Simulation summary

r2SCAN predicts that RhY₄LiSi₄ [C2/m] has a largest atomic moment of 0.22 μB, a magnetisation of 0.09 T, a size of the spin polarisation at Fermi level of 5 % and a lead of parallel spins over the best other order of 0.0 meV per magnetic atom.

r2SCAN predicts that SnS₂ [P4₂/mnm] has an energy of formation of -0.31 eV/atom. In the lab, SnS2 (berndtite, P-3m1) shows a formation enthalpy of -36.7 kcal/mol.

r2SCAN+U predicts that CrMnCoO₄ [C2/c] has a volume of 10.6 Å³/atom.

r2SCAN predicts that CoMnH₃ [Pm3̄m] has a density of 5.79 g/cm³, a cohesive energy of 3.01 eV/atom and a states at Fermi level of 0.26 per eV per atom.

r2SCAN gives CaBaSiO₄ [P3m1] a density of 4.39 g/cm³, an energy above competing phases of 47 meV/atom and a cohesive energy of 6.13 eV/atom.

r2SCAN gives Gd₄N₂Se₃ [C2/m] a bulk modulus of 69 GPa.

r2SCAN+rVV10 predicts that Al₂PtRb₂S₅ [Imm2] has a net moment of 0.00 μB/atom.

HSE06 predicts that CuB₄AsS₃ [Pm] has a theoretical least direct gap of 1.97 eV.

HSE06 predicts that BeNaP [P6₃/mmc] has a theoretical band gap of 2.16 eV.

G0W0@r2SCAN, before the exciton predicts that AlKSCl₂ [Ima2] has a theoretical band gap by G0W0, before the exciton of 6.37 eV.

r2SCAN gives LuLiGeO₄ [I4̄] a net moment of 0.00 μB/atom.

r2SCAN+rVV10 gives AlAgCl₅ [C2/m] a largest atomic moment of 0.37 μB, a magnetisation of 0.00 T and a lead of parallel spins over the best other order of -7 meV per magnetic atom.

HSE06 gives ScAgSe₂ [R3̄m] a theoretical least direct gap of 2.50 eV.

r2SCAN gives CsCl-type CoSc a density of 5.58 g/cm³, an energy above competing phases of -78 meV/atom, a cohesive energy of 4.67 eV/atom and a states at Fermi level of 0.29 per eV per atom.

HSE06 predicts that Mg₂TlNaF₆ [P4/mmm] has a theoretical band gap of 5.65 eV.

HSE06 gives RhTaO4 [Imma] a theoretical band gap of 2.19 eV.